Simulation summary

1. SrPtAuSn₂ (No. 129), (100)-oriented surface, d_slab = 7.0 Å: PET-OMAD-S (machine-learned potential) (remark: doubtful: the cell's symmetry or starting geometry may have kept it from a lower structure) surface energy 0.8 J/m²
2. Cr₂As (No. 129), (100)-oriented surface, d_slab = 10.5 Å: LDA (remark: doubtful: it includes the strain energy of another functional's geometry) surface energy 2.3 J/m²